DFT results

When Y$_{2}$Rh$_{2}$In$_{3}$ (space group C2/m) is calculated with DFT (r2SCAN), the mean Bader charge on yttrium atoms is 1.65 e, the mean Bader charge on rhodium atoms is -1.45 e and the mean Bader charge on indium atoms is -0.13 e.
We ran DFT (r2SCAN) on SmNiGe3 (space group Cmmm) and found that its mean Bader charge on samarium atoms is 1.52 e, its mean Bader charge on nickel atoms is -0.49 e and its mean Bader charge on germanium atoms is -0.34 e.
We ran r2SCAN+rVV10 on RaSr3Br8 (space group I4/mmm) and found that its mean Bader charge on radium atoms is 1.60 e, its mean Bader charge on strontium atoms is 1.63 e and its mean Bader charge on bromine atoms is -0.81 e.
We ran DFT (r2SCAN) on Ni3RuB2 (space group C2/m) and found that its mean Bader charge on nickel atoms is 0.08 e, its mean Bader charge on ruthenium atoms is 0.10 e and its mean Bader charge on boron atoms is -0.16 e.
We ran DFT (r2SCAN) on La$_{2}$Pt$_{3}$Au$_{4}$ (space group Fmmm) and found that its mean Bader charge on lanthanum atoms is 1.70 e, its mean Bader charge on platinum atoms is -0.52 e and its mean Bader charge on gold atoms is -0.46 e.
We ran DFT (r2SCAN) on Mg$_{4}$Al$_{3}$ (space group C2/m) and found that its mean Bader charge on magnesium atoms is 1.40 e and its mean Bader charge on aluminum atoms is -1.87 e.
When Zn$_{2}$Sn$_{3}$O$_{8}$ (space group P6$_{3}$mc) is calculated with DFT (r2SCAN), the mean Bader charge on zinc atoms is 1.37 e, the mean Bader charge on tin atoms is 2.53 e and the mean Bader charge on oxygen atoms is -1.29 e.
When Yb2Ag7 (space group Cmcm) is calculated with DFT (r2SCAN), the mean Bader charge on ytterbium atoms is 1.38 e and the mean Bader charge on silver atoms is -0.39 e.